GeSnO4(001) surface in P21/c, thickness t = 10.3 Å by DFT-PBE → surface energy σ 1.20 J m⁻²
Ta2Mo2CN3 in P3m1 by PET-OMAD-S (machine-learned potential) → formation energy -0.70 eV per atom
PdNiSi2 in Pmn21, Fe substituting for Pd, 1 in 8 by DFT (r2SCAN) → substitution energy E_sub 0.29 eV
aluminum gallium arsenide AlGa2As3 in P3m1, (11-20) facet, thickness t = 10.0 Å by rev-vdW-DF2 (remark: doubtful: it includes the strain energy of another functional's geometry) → surface energy σ 0.80 J m⁻²
Pt-Ni-Cu-Al compound PtNi2Cu2Al5 in P3m1, (11-20) facet, thickness t = 4.0 Å by DFT (LDA) → work function 4.74 eV
SrFCl(11-20) surface in P63/mmc, thickness t = 6.2 Å by PBE+D3 → CBM depth below vacuum 0.59 eV
Ag-In compound Ag2In3 in P-3m1, (0001) facet, thickness t = 11.7 Å by DFT-PBEsol → work function 4.09 eV
gallium aluminum oxide GaAlO3 in R-3 by DFT-PBE → atomic volume 9.4 Å³/atom
Au2ClBr in I41md, neutral Cl vacancy defect, in-plane strain: -2.4% biaxial, plane: (001), cell size: 32 atoms, μi = μi(pure element) by DFT-PBE → E_form 1.90 eV
Lu-Ir-Cu-Zn compound Lu4IrCuZn2 in R-3m by DFT-PBEsol (remark: without LO-TO splitting) → highest phonon wavenumber at q = 0 (without LO–TO splitting) 154 cm-1
cerium telluride CeTe3 in Cmcm, freestanding sheet, 1L by PET-OMat-S (machine-learned potential) (remark: doubtful: it includes the strain energy of another functional's geometry) → formation energy -0.98 eV per atom
indium gallium aluminum phosphide InGa3AlP5 in R3m, neutral Ga vacancy defect (site 1 of 3), 40-atom cell, chemical potentials of the pure elements by r2SCAN+D3(BJ)-ATM (remark: doubtful: it includes the strain energy of another functional's geometry) → E_form 4.63 eV
MoSSe in P3m1, freestanding sheet, 2 ML by PBE+D3(BJ) → cleavage energy 0.55 J m⁻²
SnPtS2Se2 in P2/m, sheet, 1 layer by DFT (LDA) → CBM depth below vacuum 5.02 eV
SnBiSbTe4 in R3m, freestanding sheet, 1L by PET-OMAD-S (machine-learned potential) (remark: doubtful: it includes the strain energy of another functional's geometry) → formation energy -0.18 eV per atom
Pt2S2SeTe in P3m1, S-site Cl (site 2 of 2), on 1 of 8 sublattice sites by PBE+D3(BJ) → DOS near EF (about ±0.4 eV) 0.339 states/eV per atom
HfZr2N3 in P-3m1 by PET-OMAD-S (machine-learned potential) → elastic stiffness constant C44 187.0 GPa, ν_VRH 0.263
Sn2Pb6Se5Te2S in Pm by DFT (r2SCAN) (remark: doubtful: it includes the strain energy of another functional's geometry) → formation energy -0.54 eV per atom
TiSnP2N6 in Imm2 by DFT-PBE → hole effective mass (harmonic mean over directions) 0.898 m_0, modulus of rigidity (Hill average) 56.43 GPa, E_Hill 151.6 GPa, maximum zone-centre vibrational frequency of the computational cell 1047 cm-1, alloy formation enthalpy from the Amm2 parent compounds TiPN3 and SnPN3 15.69 meV/atom, ν_VRH 0.343
Hf5CN4 in R-3m, neutral interstitial H atom, 30-atom supercell by DFT-PBEsol → maximum displacement of a host atom from its unrelaxed position 0.128 angstrom
W(111) surface, thickness t = 10.9 Å by r2SCAN+rVV10 → DOS near EF (about ±0.2 eV) 0.459 states/eV per atom
AlSb, (110) film, about 13 Å thick by DFT-PBEsol → calculated bandgap 0.57 eV
aluminum indium gallium selenide AlInGa4Se6, freestanding sheet by PBE+D3 (remark: doubtful: it includes the strain energy of another functional's geometry) → formation energy -0.55 eV per atom
C14 Laves phase KAu2 in P63/mmc, (10-10) surface, 15.0 Å film by DFT-PBE (remark: doubtful) → DOS near EF (about ±0.2 eV) 0.262 states/eV per atom